First-principles data

a shorted capacitor of tetragonal (P4mm) KNbO3 (001) between TiN(001) electrodes (16 cation planes thick, ending in NbO2 below and KO above, rock-salt TiN strained to fit the film, started as one domain, polarized toward the top interface, polarity named as it started) was studied in PBEsol on r2SCAN+rVV10 geometries (remark: the same calculation in HSE06 missed its lab check; the electrode is strained by up to 6.0%; the film split into two opposed domains, so its polarization and field are only means; carriers spilled into the film in r2SCAN+rVV10, so barriers and fields reflect a pinned band edge, not the interface; rough, as the potential in the film isn't linear), where its conduction-band offset from the electrode Fermi level (P away from the interface) equals -0.34 eV, its n-type SBH (polarization into the interface) equals -0.65 eV, its Φp (P pointing away from the interface) equals 1.83 eV and its p-type SBH (polarization into the interface) equals 2.14 eV.
the short-circuited TiN(111)/Pca2_1-Hf₀.₅Zr₀.₅O₂(001)/TiN(111) heterostructure with each electrode terminated by its Ti plane (8 cation planes thick, ordered alloy, rock-salt TiN strained to fit the film, single domain, polarization counted from cubic fluorite, with Al in place of all the outermost cations and 1/2 O removed for each outermost cation at its top interface, polarized away from the top interface) was studied in PBEsol on r2SCAN+rVV10 geometries (remark: the same calculation in HSE06 missed its lab check; the film became distorted at an interface), where its conduction-band offset from the electrode Fermi level (P away from the interface) equals 1.35 eV, its n-type SBH (polarization into the interface) equals 0.28 eV, its Φp (P pointing away from the interface) equals 2.67 eV and its p-type SBH (polarization into the interface) equals 3.74 eV.
Within HSE06 band edges on the r2SCAN+rVV10 line-up, a short-circuited oxide capacitor of tetragonal BaTiO₃ (001) (P4mm) on SrRuO₃(001) and under SrMoO₃(001), both electrodes with SrO termination (17 cation planes thick, ending in TiO2, cubic perovskite SrRuO3 and cubic perovskite SrMoO3 strained to fit the film, abrupt single-domain model, polarized away from the top interface) (remark: this method missed its lab check; sensitive to the k-mesh; sensitive to spin; a band edge is near the Fermi level in r2SCAN+rVV10, so carriers may spill into the film) is found to have a conduction-band offset from the electrode Fermi level (P away from the interface) of 0.75 eV, an n-type SBH (polarization into the interface) of 0.55 eV, a Φp (P pointing away from the interface) of 2.58 eV and a p-type SBH (polarization into the interface) of 2.78 eV.
polar o-phase (Pca21) Hf₀.₅Zr₀.₅O₂(001) with ZrN(110) top and bottom contacts shorted together (single-domain ordered-alloy slab with 8 cation planes, rock-salt-structured ZrN strained to match it, abrupt contacts, P = 0 for cubic fluorite) was studied in LDA on r2SCAN+rVV10 geometries (remark: the same calculation in HSE06 missed its lab check; the electrode is strained by up to 6.4%; an electrode reconstructed), where its conduction-band offset from the electrode Fermi level (P away from the interface) equals 0.89 eV, its n-type SBH (polarization into the interface) equals 0.67 eV, its Φp (P pointing away from the interface) equals 3.09 eV and its p-type SBH (polarization into the interface) equals 3.32 eV.
Within LDA on r2SCAN+rVV10 geometries, polar o-phase (Pca21) Hf₀.₅Zr₀.₅O₂(001) with HfN(110) top and bottom contacts shorted together (single-domain ordered-alloy slab with 8 cation planes, rock-salt-structured HfN strained to match it, abrupt contacts, P = 0 for cubic fluorite) (remark: the same calculation in HSE06 missed its lab check; the electrode is strained by up to 5.1%; a band edge may be pinned at the Fermi level; electrons in the film probably pin an interface's barrier) is found to have a conduction-band offset from the electrode Fermi level (P away from the interface) of 0.70 eV, an n-type SBH (polarization into the interface) of 0.20 eV, a Φp (P pointing away from the interface) of 3.25 eV and a p-type SBH (polarization into the interface) of 3.76 eV.
Within spin-polarized r2SCAN+rVV10 on geometries relaxed without spin, the short-circuited TiN(111)/Pca2_1-HfO₂(001)/TiN(111) heterostructure with each electrode terminated by its Ti plane (single-domain slab with 10 cation planes, rock-salt-structured TiN strained to match it, abrupt contacts, P = 0 for cubic fluorite) (remark: the same calculation in HSE06 missed its lab check) is found to have a conduction-band offset from the electrode Fermi level (P away from the interface) of 1.14 eV, an n-type SBH (polarization into the interface) of 1.24 eV, a Φp (P pointing away from the interface) of 3.82 eV and a p-type SBH (polarization into the interface) of 3.73 eV.
a short-circuited capacitor of wurtzite Al₀.₆₇Sc₀.₃₃N (0001) between a Mo(110) bottom electrode and an Al(111) top electrode (8 cation planes thick, ordered alloy with zigzag chains of the rarer cation, bcc Mo and fcc Al strained to fit the film, abrupt single-domain model, polarized away from the top interface) was studied in PBEsol on r2SCAN+rVV10 geometries (remark: the same calculation in HSE06 missed its lab check; an electrode reconstructed), where its conduction-band offset from the electrode Fermi level (P away from the interface) equals 0.77 eV, its n-type SBH (polarization into the interface) equals 1.20 eV, its Φp (P pointing away from the interface) equals 2.14 eV and its p-type SBH (polarization into the interface) equals 1.72 eV.
Within RPBE on r2SCAN+rVV10 geometries, a polar Pca2_1 Hf₀.₅Zr₀.₅O₂(111) slab between the (0001) faces of two ruthenium electrodes shorted together (6-cation-plane ordered-alloy film, hcp Ru electrodes strained to the film's in-plane lattice, abrupt monodomain model, P referenced to cubic fluorite, top electrode's interfacial plane replaced by Mo, polarization directed away from the top interface) (remark: the same calculation in HSE06 missed its lab check) is found to have a conduction-band offset from the electrode Fermi level (P away from the interface) of 1.03 eV, an n-type SBH (polarization into the interface) of 1.83 eV, a Φp (P pointing away from the interface) of 3.12 eV and a p-type SBH (polarization into the interface) of 2.31 eV.
Within TASK on r2SCAN+rVV10 geometries, a polar Pca2_1 ZrO₂(001) slab between the (110) faces of two tungsten electrodes shorted together (8 cation planes thick, bcc W strained to fit the film, abrupt single-domain model, polarization counted from cubic fluorite, with 1/2 N added for each outermost cation at its top interface, polarized toward the top interface) (remark: the same calculation in HSE06 missed its lab check) is found to have a conduction-band offset from the electrode Fermi level (P away from the interface) of 1.84 eV, an n-type SBH (polarization into the interface) of 1.76 eV, a Φp (P pointing away from the interface) of 3.29 eV and a p-type SBH (polarization into the interface) of 3.37 eV.
Within r2SCAN+rVV10, a tetragonal P4mm PbTiO₃(001) ferroelectric capacitor with Al(001) electrodes under short-circuit boundary conditions (N = 16 cation planes, terminations TiO₂ (bottom) and PbO (top), Al electrodes, fcc, in-plane lattice set by the film, sharp interfaces, single domain, P away from the top interface) (remark: the same calculation in HSE06 missed its lab check; an electrode reconstructed; sensitive to the k-mesh; carriers spilled into the film in r2SCAN+rVV10, so barriers and fields reflect a pinned band edge, not the interface) is found to have a conduction-band offset from the electrode Fermi level (P away from the interface) of 0.26 eV, an n-type SBH (polarization into the interface) of -0.52 eV, a Φp (P pointing away from the interface) of 1.69 eV and a p-type SBH (polarization into the interface) of 2.47 eV.
a short-circuited TiN(111)/Al₀.₆₇Sc₀.₃₃N(0001)/TiN(111) capacitor with a wurtzite film and Ti-terminated electrodes (8 cation planes, ordered zigzag-chain alloy, strained rock-salt TiN (film lattice), abrupt monodomain, Nb replacing the metal of the top electrode's first plane, P toward the top interface) was studied in LDA on r2SCAN+rVV10 geometries (remark: the same calculation in HSE06 missed its lab check; the electrode is strained by up to 5.6%), where its conduction-band offset from the electrode Fermi level (P away from the interface) equals 0.49 eV, its n-type SBH (polarization into the interface) equals 1.34 eV, its Φp (P pointing away from the interface) equals 2.35 eV and its p-type SBH (polarization into the interface) equals 1.50 eV.
the Rh(111)/w-Zn₀.₆₇Mg₀.₃₃O(0001)/Rh(111) capacitor in short circuit (8 cation layers, ordered zigzag chains of the minority cation, mismatch taken up by straining the fcc Rh, abrupt interfaces, no domain walls) was studied in r2SCAN+rVV10 (remark: the same calculation in HSE06 missed its lab check; a band edge is near the Fermi level in r2SCAN+rVV10, so carriers may spill into the film), where its conduction-band offset from the electrode Fermi level (P away from the interface) equals 0.27 eV, its n-type SBH (polarization into the interface) equals 0.82 eV, its Φp (P pointing away from the interface) equals 1.87 eV and its p-type SBH (polarization into the interface) equals 1.32 eV.
Within r2SCAN+rVV10, the Ag(001)/w-AlN(0001)/Ag(001) capacitor in short circuit (8 cation layers, fcc silver pseudomorphic to the film, single ferroelectric domain, abrupt junctions) (remark: the same calculation in HSE06 missed its lab check; the electrode is strained by up to 7.0%; an electrode reconstructed) is found to have a conduction-band offset from the electrode Fermi level (P away from the interface) of 3.99 eV, an n-type SBH (polarization into the interface) of 2.48 eV, a Φp (P pointing away from the interface) of 0.90 eV and a p-type SBH (polarization into the interface) of 2.40 eV.
Within PBEsol with a finer k-mesh on r2SCAN+rVV10 geometries, the Ru(0001)/w-Zn₀.₆₇Mg₀.₃₃O(0001)/Ru(0001) junction in short circuit (8 cation layers thick, ordered alloy with zigzag minority-cation chains, hcp Ru strained to match the film, single domain, abrupt interfaces) (remark: the same calculation in HSE06 missed its lab check; a band edge is near the Fermi level in r2SCAN+rVV10, so carriers may spill into the film) is found to have a conduction-band offset from the electrode Fermi level (P away from the interface) of -0.45 eV, an n-type SBH (polarization into the interface) of 0.46 eV, a Φp (P pointing away from the interface) of 2.05 eV and a p-type SBH (polarization into the interface) of 1.14 eV.
Within RPBE on r2SCAN+rVV10 geometries, a polar Pca2_1 HfO₂(111) slab between the (0001) faces of two ruthenium electrodes shorted together (6 cation planes thick, hcp Ru strained to fit the film, abrupt single-domain model, polarization counted from cubic fluorite, with 1 O added for each outermost cation at its top interface, polarized toward the top interface) (remark: the same calculation in HSE06 missed its lab check) is found to have a conduction-band offset from the electrode Fermi level (P away from the interface) of 2.02 eV, an n-type SBH (polarization into the interface) of 2.82 eV, a Φp (P pointing away from the interface) of 2.54 eV and a p-type SBH (polarization into the interface) of 1.74 eV.
the Pd(111)/w-Zn₀.₆₇Mg₀.₃₃O(0001)/Pd(111) capacitor in short circuit (8 cation layers, ordered zigzag chains of the minority cation, mismatch taken up by straining the fcc Pd, abrupt interfaces, no domain walls) was studied in PBEsol on r2SCAN+rVV10 geometries (remark: the same calculation in HSE06 missed its lab check; sensitive to spin), where its conduction-band offset from the electrode Fermi level (P away from the interface) equals 0.34 eV, its n-type SBH (polarization into the interface) equals 0.54 eV, its Φp (P pointing away from the interface) equals 1.28 eV and its p-type SBH (polarization into the interface) equals 1.08 eV.